{"compound": "Mg3CdZn2Se6", "space_group": "P1", "method": "DFT-PBEsol", "volume [Å³/atom]": 25}
{"compound": "AuCuSi", "space_group": "F-43m", "method": "SevenNet-l3i5 (machine-learned potential)", "E_f [eV atom⁻¹]": 0.0}
{"compound": "SrCu2O3", "space_group": "Pmmn", "system": "[001] axis strained uniaxially by -1.5%", "method": "DFT-PBEsol", "lowest Γ-point phonon frequency excluding acoustic modes (imaginary reported as negative) [1/cm]": 33.92}
{"compound": "InAt3", "space_group": "C2/m", "method": "PET-MAD-S 1.6+D3(BJ) (machine-learned potential)", "volume [Å³/atom]": 40}